[HSE06-D3//r2SCAN+rVV10] acetic acid adsorbed on Si(100)-(2×1), with one Br on each dimer atom, molecularly adsorbed at 0.85 per nm² (remark: not checked against measurements): adsorption energy (negative if bound) = -0.29 eV